Calculated properties

m-hafnium oxide, Y-on-Hf substitution adjacent to a S-on-O substitution, ground-state configuration in each charge state by hybrid DFT (HSE06) (remark: not checked against measurements) => change in formation energy at a hydrostatic volume change of -1.5% (charge +3, Fermi level at the valence band top) 323 meV, change in formation energy at a hydrostatic volume change of +1.5% (charge +3, Fermi level at the valence band top) -350 meV, change in formation energy at -2% biaxial strain in the (001) plane (charge +3, Fermi level at the valence band top) 443 meV, change in formation energy at +2% biaxial strain in the (001) plane (charge +3, Fermi level at the valence band top) -656 meV, change in formation energy at -1% strain under uniaxial stress along [100] (charge +3, Fermi level at the valence band top) 142 meV, change in formation energy at +1% strain under uniaxial stress along [100] (charge +3, Fermi level at the valence band top) -151 meV
amorphous SiO2 with 4.1 OH per nm², C atom (in C2H5OSb; bonded to 2 H, O and C) of the adsorbed product of the step O-H* + O-Sb(OEt)2* → (O)2Sb(OEt)* + EtOH (earlier: Sb(OEt)3 binds at O-H and loses OEt as EtOH), coverage 0.69 per nm² by r²SCAN ΔSCF on r²SCAN+rVV10 geometries (remark: not checked against measurements; one small patch, and a learned potential made the glass; the surface is metastable, as it has a lower form; the product may have lower forms) => initial-state part of the C 1s shift (relative to C bonded to 2 H, O and C in gaseous Sb(OEt)3) 0.40 eV
Si–Ge bond oxidation reaction between SiH(GeH$_{3}$)(OH)-GeH$_{3}$ (cluster representation of SiGe) and the aqueous H$_{2}$O$_{2}$/NH$_{3}$ system, 3 more explicit waters, c(etchant) = 1 mol/L, etchant preassembled, oxidation in multiple steps by ωB97M-V/SMD//B3LYP-D4 (remark: this method missed its lab check; ωB97M-V's barriers for Ge and SiGe are far above those from measured etch rates) => Gibbs energy barrier at 25 °C (largest rise from the reactants or any minimum reached first) 47.1 kJ/mol, log10 of the Eyring rate per bond in s⁻¹ (25 °C, 1 mol/L of preassociated etchant) 4.5
dissociation of adsorbed N$_{2}$H$_{4}$ into 2 NH$_{2}$* on Ru(10-15) precovered with 1.8 EtCp nm⁻², lateral cell area: 1.69 nm² by RPBE//rev-vdW-DF2 (remark: any barrier to entering the layer is left out) => energy of the transition state relative to the gas-phase reactant -0.35 eV
Mn at the symmetric Σ9 (221)[1-10] tilt GB in Rh (fcc), substituted for Rh, areal solute concentration 1.15 atoms/nm² by LDA + Landauer transport (remark: the same calculation in r2SCAN missed its lab check on pure metals' clean boundaries; what a magnetic solute adds depends strongly on the functional; may not be converged) => specific resistance of one spin channel alone (spin up) 0.825 fΩ m², specific resistance of one spin channel alone (spin down) 0.912 fΩ m²
GaN(0001) with 3 Cl per 4 outermost Ga atoms, ligand transfer Cl* + HCOOH → HCOO* + HCl, which hands HCOO to a top Ga atom (originally bonded to 3 N and 2 Cl), A = 1.05 nm² per surface cell by transition-state theory on r²SCAN+rVV10 (remark: this method missed its lab check on barriers; a higher saddle may lie on the way; the polar slab has an unscreened field) => log10 of the rate of crossing the barrier in s⁻¹ (from the gas at 1 Torr, per free site, 150 °C) -5.1, log10 of the rate of crossing the barrier in s⁻¹ (from the gas at 1 Torr, per free site, 250 °C) -4.1, log10 of the rate of crossing the barrier in s⁻¹ (from the gas at 1 Torr, per free site, 350 °C) -3.4, log10 of the rate constant of crossing the barrier in s⁻¹ (from the adsorbed state, 150 °C) -0.6, log10 of the rate constant of crossing the barrier in s⁻¹ (from the adsorbed state, 250 °C) 2.1, log10 of the rate constant of crossing the barrier in s⁻¹ (from the adsorbed state, 350 °C) 3.8
amorphous oxide of In and Ga in the atomic ratio 1:2, In atom (bonded to 7 O; 3.41 Å from the defect) at an O vacancy holding one H (charge +1; as H on metal; the missing O was bonded to 2 Ga; nearest metals Ga at 1.8 Å, Ga at 2.0 Å, Ga at 2.7 Å, In at 3.3 Å and In at 3.6 Å) by LAK on r²SCAN geometries (remark: such values missed their lab check, which had only other elements; a learned potential made the glass) => quadrupole coupling C_Q of ¹¹⁵In -66 MHz
the gas-phase dissociative ionization e⁻ + Co(CO)(NO)(NMe3) → Co(CO)(NMe3)⁺ + NO + 2 e⁻ by B2GP-PLYP-D3(BJ)//ωB97X-D3(BJ) (remark: not checked against measurements; the double hybrid and the other functionals disagree) => thermochemical threshold energy at 0 K 6.50 eV
β-Si3N4 (space group P63/m), Re on Si's site, charge +1, spin 1, about Cs symmetry, nucleus: Si with 4 N at 1.72 to 1.74 Å, 3.09 Å from the atom with the most spin, mean of 2 alike by hybrid DFT (HSE06) (remark: the isotropic part lacks core polarization) => principal ²⁹Si hyperfine value (smallest in size) -10.1 MHz, principal ²⁹Si hyperfine value (middle in size) -10.2 MHz, principal ²⁹Si hyperfine value (largest in size) -12.7 MHz
fully OH-capped 4H-SiC(0001) surface, one OH per topmost Si, ordered monolayer of the silanetriol C4H12O3Si (O-H* + R-Si(OH)3 → O-Si(OH)2R* + H2O, R = butyl), 3.49 molecules/nm², 2 per cell by rev-vdW-DF2 (remark: this kind of calculation missed its lab check; on the hexagonally stacked one of this polytype's two terraces; the silanes aren't cross-linked) => monolayer thickness (from the uncoated surface's top atom to the molecules', not counting H) 6.3 Å
Y on Mo's site beside a vacancy of Te in free-standing monolayer 2H-MoTe2 by rev-vdW-DF2 (remark: its spin or shape changed in this method; a lower bound, as the guest's own compounds aren't counted; not checked against measurements) => formation energy when neutral (Mo-rich, with Y from hcp Y) 0.98 eV, formation energy when neutral (Te-rich, with Y from hcp Y) 0.71 eV
bare (0001) surface of α-Al$_{2}$O$_{3}$, band of the rock of CH3 bonded to N (mixed with the antisymmetric deformation of CH3 bonded to N; the highest in wavenumber of 4 such; one mode per cell) at the reacting site after the step SiMe2(NMe2)2 → SiMe2(NMe2)* + NMe2*, A$_{cell}$ = 1.4 nm² by DFT (PBEsol) (remark: such values missed their lab check in r2SCAN+rVV10; other bonds also changed, which the equation doesn't show; the product may have lower forms) => harmonic wavenumber 1238 cm-1
initially clean W(110) surface with H at a coverage of 28.3 × 10¹⁴ cm⁻², recoil ejection of WH from the surface, outward normal recoil of the whole WH group, 10 W-W and 4 W-H bonds to the surface, W 1.73 Å below the highest atom, 0.85 nm² cell at 0 K by r²SCAN+rVV10 on r²SCAN geometries (remark: the same calculation in r2SCAN missed its lab check on differences between elements' cohesive energies) => frozen-atom removal energy (to take neutral WH far away with every atom frozen) 10.58 eV
clean AlAs(001)-c(4×4)β surface, reaction As2(g) → As2* (adsorption of a growth species), lateral cell area of 1.28 nm² by r²SCAN+rVV10 (remark: not checked against measurements; a bond of the slab itself opens; includes a rearrangement of the surface) => adsorption energy (negative if bound) -1.13 eV
H-covered Ge(001)-2×1, reaction SiH3(g) + H* → SiH4(g) (abstraction by a radical) at a surface Ge atom, lateral cell area of 2.56 nm² by HSE06-D3(BJ)//r²SCAN+rVV10 (remark: r2SCAN+rVV10 missed its lab check on barriers; no saddle was found) => overall barrier (largest rise from any state to a later one, desorption included) 0.34 eV
aluminum antimonide (space group F-43m), Al primary knock-on atom (PKA), 4-fold coordinated by Sb, 144 atoms in the cell, 0 K, knock-on direction ≈3° from [110] and 38° from an outward bond vector, Al atom 4.4 Å ahead and 0.2 Å off that line by r²SCAN molecular dynamics => greatest kinetic energy of any other atom (after a recoil of 17.2 eV) 3.6 eV, greatest kinetic energy of any other atom (after a recoil of 20.6 eV) 4.1 eV, greatest kinetic energy of any other atom (after a recoil of 22.6 eV) 4.1 eV, greatest kinetic energy of any other atom (after a recoil of 24.8 eV) 4.2 eV
zircon-type ZrSiO$_{4}$, O-site vacancy adjacent to a N-on-O substitution, charge state +3 by DFT (r2SCAN) (remark: such values missed their lab check) => initial-state O 1s binding-energy shift from the perfect crystal (one atom 1.8 Å from the defect's centre) 3.25 eV, initial-state O 1s binding-energy shift from the perfect crystal (one atom 2.6 Å from the defect's centre) 0.78 eV, initial-state O 1s binding-energy shift from the perfect crystal (one atom 2.7 Å from the defect's centre) 0.81 eV, initial-state Si 2p binding-energy shift from the perfect crystal (one atom 2.9 Å from the defect's centre) 0.96 eV, initial-state O 1s binding-energy shift from the perfect crystal (one atom 3.1 Å from the defect's centre) 1.20 eV, initial-state O 1s binding-energy shift from the perfect crystal (one atom 3.2 Å from the defect's centre, the lower in value of 2 sorts there) 0.81 eV
tantalum nitride (space group P-62m), Zr diffusion by exchange with a vacancy, occupying the Ta lattice site, associated with a missing Ta atom by RPBE on r²SCAN geometries (remark: not checked against measurements; activation energies built on it missed their lab check) => migration barrier (within the (001) plane) 3.42 eV, upper bound on the migration barrier (in all three dimensions) 3.70 eV, top of the highest hop in which the guest moves (above the lowest guest-vacancy pair) 2.63 eV
polar orthorhombic Hf$_{0.5}$Zr$_{0.5}$O$_{2}$(111) thin film (space group Pca2_1) with iridium (111) top and bottom electrodes shorted together, 6 cation planes thick, ordered alloy, fcc Ir strained to fit the film, abrupt single-domain model, polarization counted from cubic fluorite, polarized from bottom to top, with one O vacancy just above cation plane 5 from the bottom (by its place in the cubic fluorite), on a site that is fourfold in the bulk, one per 45 Å², neutral cell by r²SCAN+rVV10 (remark: not checked against measurements) => vacancy formation energy (relative to O2 at 0 K, uncorrected) 5.76 eV, number of electrons that the defect gives the bottom electrode's own atoms (Bader) 0.15, number of electrons that the defect gives the top electrode's own atoms (Bader) 0.50
Al(CH3CH(CH2)CH3) adsorbed on Al-terminated Ni2Al3(10-11) by optB88-vdW//rev-vdW-DF2 (remark: the same calculation in rev-vdW-DF2 missed its lab check) => formation energy (against Al(s), CH4(g) and H2(g)) 1.54 eV
interstitial H in amorphous In-Si oxide (In:Si = 5:1), mean over samples by hybrid DFT (HSE06) (remark: a learned potential made the glass; not checked against measurements; the RPA puts such levels lower in energy) => transition level below conduction band (+1/-1, between each charge's most stable site, counting only the hydride at -1) -1.01 eV
a regular Ge-O bond near the interface of GeO2 on Ge(001), 1.4 Å into the amorphous GeO2 from interface 1, total charge 0, reaction: among the atoms of Ge-O + H2O, a step that breaks Ge-O and O-H and forms Ge-O and O-H by HISS + transition-state theory with a kT/h prefactor (remark: one path at one site in one model; a more direct path may be much lower; more than one step, with one saddle converged; not checked against measurements) => log10 of the zero-point-corrected forward rate per second (at 125 °C) 5.9, log10 of the zero-point-corrected forward rate per second (at 400 °C) 9.0, log10 of the zero-point-corrected reverse rate per second (at 125 °C) 9.2, log10 of the zero-point-corrected reverse rate per second (at 400 °C) 10.9
pristine Ir(111), ordered monolayer of the carboxylic acid C7HF5O2 (R-COOH → RCOO* + ½ H2, R = pentafluorophenyl), 2.62 molecules/nm², 1 per cell by rev-vdW-DF2 => mean number of bonds to the surface 2 per molecule, mean bond length from the molecule's O to the surface's Ir 2.10 Å
amorphous oxide of In and Zn in the atomic ratio 1:3, O atom (bonded to 1 In and 3 Zn; to 1 In and 2 Zn without the defect; 3.93 Å from the defect) at interstitial H (charge +1; as a hydroxyl; nearest metals Zn at 2.2 Å, Zn at 2.3 Å, Zn at 2.5 Å, Zn at 2.7 Å and Zn at 2.7 Å) by LAK on r²SCAN geometries (remark: such values missed their lab check; a learned potential made the glass) => quadrupole coupling C_Q of ¹⁷O 3.52 MHz
bare AlN(10-10), Mo atom (bonded to 6 C) of intact adsorbed Mo(CO)6, coverage 1.08 per nm² by PBEsol ΔSCF on r²SCAN+rVV10 geometries (remark: its lab check passed, but had no case like this; its calibration, in a metal, may not carry over; a bond of the surface opens; less sure for a transition metal in a compound) => core-level Mo 3d5/2 binding energy (from the vacuum level of the adsorbate-free surface, calibrated to one measured line) 232.25 eV
aqueous acid attack by H$_{3}$O⁺ on cluster-modeled SiO$_{2}$ (Si(OSiH$_{3}$)$_{2}$F-OSiH$_{3}$) with hydrolytic Si-O bond rupture, 3 additional explicit H₂O, etchant at 1 mol L⁻¹, associative reaction path by DLPNO-CCSD(T)/CBS//B3LYP-D4 plus ωB97M-V/SMD solvation (remark: this method missed its lab check; probably too high, as the hydronium must stay beside the bond) => log10 of the Eyring rate per bond in s⁻¹ (25 °C, 1 mol/L of etchant) -5.4
SiGe (F-43m) at a substitutional V doping level of 7.3×10²⁰ cm⁻³ (Ge-site dopant fraction x = 3.12%), ordered alloy, neutral dopants in a periodic supercell, undoped r2SCAN lattice parameters, without SOC by LAK on r²SCAN geometries (remark: not checked against measurements) => share of the conduction band edge on V 15 %, spin splitting of the conduction band edge (minority minus majority) -0.078 eV
pristine InP (110) facet, Cl atom (in Cl3Si; bonded to Si; one of 3 alike) of reacted SiCl4 (split into Cl3Si (on P) and Cl (on In)), adsorbed at a surface density of 0.68 × 10¹⁴ per cm² by r²SCAN ΔSCF on r²SCAN+rVV10 geometries (remark: its lab check passed, but had no case like this; other products may be lower) => core-level Cl 2p3/2 binding energy (from the vacuum level of the adsorbate-free surface, calibrated to one measured line) 205.10 eV
Si0.5Ge0.5(100)-(2×1), with one H on each dimer atom, surface Si atom (bonded to H, Si and Ge, and to Cl of the adsorbate; 0.1 Å below the adsorbate-free surface's top heavy atom) beside reacted GaCl3 (inserted into a surface Ge-Si bond), coverage 0.82 per nm² by r²SCAN on r²SCAN+rVV10 geometries (remark: one random arrangement of the alloy; other products may be lower) => Bader charge of Si (ground state) 1.18 e, Bader charge of Si (with the core hole, counting its charge) 0.33 e
H$_{3}$PO$_{4}$-promoted hydrolysis of the Si-O linkage of SiF$_{3}$-OH in water, 1 M etchant, 3 more waters treated explicitly, associative channel, distinct from the lowest-lying path found by ωB97M-V/SMD//B3LYP-D4 (remark: this method missed its lab check; a structure keeps a stray imaginary mode) => Gibbs energy barrier at 25 °C (largest rise from the reactants or any minimum reached first) 41.5 kJ/mol
ordered Hf$_{0.5}$Zr$_{0.5}$O$_{2}$ (space group Pc), W-on-Hf substitution adjacent to an Al-on-Hf substitution, polar orthorhombic phase, Hf and Zr in alternate (001) planes, charge -1, spin 1, about C1 symmetry, nucleus: Zr with 7 O at 2.02 to 2.34 Å, 3.41 Å from the atom with the most spin by hybrid DFT (HSE06) (remark: hardly checked against measurements for such a metal; the isotropic part lacks core polarization) => axial ⁹¹Zr hyperfine coupling b (A∥ = a + 2b) 0.24 MHz
F-43m phase of GaSb with S-for-Sb substitution at 6.25% of the Sb positions (doping level 1.1×10²¹ cm⁻³), periodic doping, neutral charge state, lattice vectors held at pristine r2SCAN+rVV10 values, SOC off by TASK on r²SCAN geometries (remark: not checked against measurements; the sampled k-points may miss some valleys) => Fermi level above the conduction band edge (undoped host with as many electrons in jellium) 0.682 eV